Calculated properties

r2SCAN predicts that Ar diffusing interstitially in copper dialuminide in I4/mcm, no. 140 (at the highest saddle for diffusion along [001], Ar next to 8 Al, host Al displaced off the lattice sites) has a shortest Ar-Al distance of 2.38 Å, a distance of Ar from the nearest ideal Al site (a vacated one) of 1.36 Å and a length of Ar's hop of 1.19 Å.